Computed values

- bare, unpassivated (001) surface of the monoclinic polymorph of HfO2, F atom (in F3Si; bonded to Si, and to Hf of the surface) of reacted SiF4 (split into F3Si (on Hf and O) and F (on Hf)), adsorbed at an areal density of 0.95/nm²: r2SCAN ΔSCF on r2SCAN+rVV10 geometries (remark: its lab check passed, but had no case like this; the surface is metastable, as it has a lower form; other products may be lower) F 1s core ionization energy (relative to the vacuum level of the surface with no adsorbate, calibrated using one experimental peak) 694.02 eV